Computed values

[r²SCAN+rVV10] Pt8Rh4Li6Ge3Si3 (P4/mmm, no. 123): heat of formation = -0.73 eV atom⁻¹
[r²SCAN+rVV10] Re2OsGeAs6 (I4/mmm): heat of formation = -0.05 eV atom⁻¹
[r²SCAN+rVV10] Ga11AgO12F12 (C2, no. 5): heat of formation = -2.31 eV atom⁻¹
[r²SCAN+rVV10] NbKTe2 (P21/m, no. 11): heat of formation = -0.78 eV atom⁻¹
[r²SCAN] InIrSi3P4 (P1, no. 1): heat of formation = -0.40 eV atom⁻¹
[r²SCAN] Ta2Ti2Sc9C11 (P-1, no. 2): heat of formation = -0.71 eV atom⁻¹
[r²SCAN] Pd3Zr3Sb4 (I-43d, no. 220): heat of formation = -0.76 eV atom⁻¹
[r²SCAN] TaTiN3 (R-3, no. 148): heat of formation = -1.33 eV atom⁻¹
[r²SCAN] BeOsSi (Pnma, no. 62): heat of formation = -0.30 eV atom⁻¹
[LDA] Pt2SbTe3 (P-3m1, no. 164): heat of formation = -0.40 eV atom⁻¹
[r²SCAN] RhFe3 (P4/nmm, no. 129): heat of formation = -0.06 eV atom⁻¹
[r²SCAN+rVV10] Bi7Se11 (R-3m, no. 166): heat of formation = -0.39 eV atom⁻¹
[r²SCAN+rVV10] Rb2Na3InO4 (Pnnm): heat of formation = -1.57 eV atom⁻¹
[r²SCAN] cubic strontium titanium oxide: heat of formation = -3.45 eV atom⁻¹ [expt.: formation enthalpy = -1672.4 kJ/mol, or -3.4666 eV/atom (298 K)]
[HSE06] α-ZnP2O6 (C2/c): heat of formation = -2.15 eV atom⁻¹ [expt.: ZnP2O6 (phase not stated): formation enthalpy = -2.399 eV/atom (single crystal, 298.15 K)]
[r²SCAN+rVV10] Hg2Cd (P63/mmc): heat of formation = 0.03 eV atom⁻¹